{"compound": "Ge5Si", "space_group": "I-4m2", "method": "GGA-PBEsol", "bulk modulus K [GPa]": 72}
{"compound": "D022 VAl3", "space_group": "I4/mmm", "system": "+2% biaxial strain in the (001) plane", "method": "r²SCAN", "strain along the (001) plane normal [%]": -0.749}